compound  system  method  remark  result
adsorbate-free Ru(0001)  band of the Si-C stretch of CH3 bonded to Si (one mode per cell) at the reacting site after the step SiHMe3 → SiMe3* + H*, 1.0 nm² surface cell  DFT-PBEsol  such values missed their lab check in r2SCAN+rVV10; the product may have lower forms  ω_harm 656 cm⁻¹
H-passivated Si(100)-2×1 surface made up of H–Si–Si–H dimers  gain peak (mostly the antisymmetric deformation of CH3 bonded to C) in the infrared difference spectrum (after less before, reacting groups only, field normal to the surface, 20 cm-1 line width) of the step Si-H* + Ru(EtCp)(dmpd) → Si-Ru(EtCp)* + Hdmpd (dmpd = 2,4-dimethylpentadienyl), 1.2 nm² surface cell  r2SCAN+rVV10  the product may have lower forms  ω_harm 1483 cm⁻¹
bare β-Ga2O3(010)  band of the antisymmetric Mo-O stretch of O bonded to Ga and Mo (mixed with the Ga-O stretch of O bonded to Ga and Mo; one mode per cell) at the reacting site after the step MoO2Cl2 → MoO2Cl* + Cl*, 1.4 nm² cell  r2SCAN+rVV10  such values missed their lab check in r2SCAN+rVV10; other bonds also changed, which the equation doesn't show; the product may have lower forms  ω_harm 830 cm⁻¹
amine-functionalized monoclinic HfO2(001) (3.8 bridging NH2 per nm², 3.8 bridging OH per nm²)  band of the bend of OH bonded to two Hf (the 3rd highest in wavenumber of 3 such; 2 modes per cell) at the reacting site after the step N-H* + MoO2Cl2 → N-MoO2Cl* + HCl, 1.1 nm² surface cell  r2SCAN+rVV10  such values missed their lab check in r2SCAN+rVV10; the product may have lower forms  intensity-weighted band centre (harmonic) 874 cm⁻¹; ν̃_harm with H replaced by ²H 637 cm⁻¹
m-zirconia  defect pair of a Si-on-Zr substitution and a N-on-O substitution, charge -1, at a 4-fold site of O, C1 symmetry, local vibrational mode: the 3rd highest of 3, shared by the defect's Si and N  DFT-r2SCAN  its lab check passed, but had no case like this; may lie within the host's longitudinal optical band  harmonic vibrational wavenumber 821 cm⁻¹
(101) surface of α-cristobalite SiO2 with 4.9 Q³ silanols/nm²  band of the umbrella of CH3 bonded to O (3 modes per cell) at the reacting site after the step O-H* + Si(nPr)(OMe)3 → O-Si(OMe)3* + C3H8, 1.6 nm² surface cell  DFT-PBEsol  such values missed their lab check in r2SCAN+rVV10; the product may have lower forms  intensity-weighted band centre (harmonic) 1411 cm⁻¹
NH2/NH-terminated β-Si3N4(0001) (6.0 NH2 nm⁻², 6.0 NH nm⁻²)  band of the antisymmetric Si-O stretch of O bonded to C and Si (one mode per cell) at the reacting site after the step N-H* + SiPh(OMe)3 → N-SiPh(OMe)2* + MeOH, 1.5 nm² surface cell  DFT-PBEsol  such values missed their lab check in r2SCAN+rVV10; the product may have lower forms  ω_harm 802 cm⁻¹
amorphous InGaZnO4 with 6.9 OH per nm²  band of the bend of OH bonded to two Zn (mixed with the bend of OH bonded to Ga; the higher in wavenumber of 2 such; one mode per cell) at the reacting site before the step O-H* + O-SiH2(NHtBu)* → (O)2SiH2* + tBuNH2 (earlier: SiH2(NHtBu)2 binds at O-H and loses NHtBu as tBuNH2), 1.2 nm² cell  rev-vdW-DF2  such values missed their lab check in r2SCAN+rVV10; one small patch, and a learned potential made the glass  ω_harm 901 cm⁻¹